SrAg2HfF8 (space group Pmmm) by r²SCAN shifted to the HSE06 gap → direct absorption onset at α = 1 μm⁻¹ 5.74 eV, calculated offset of the absorption onset above the band gap 1.28 eV, direct absorption onset at α = 10 μm⁻¹ 6.45 eV, direct-transition absorption coefficient α(589 nm) 0.00 per μm, η_max of an ideal 0.5 μm thick solar cell (direct transitions only) 0.0 %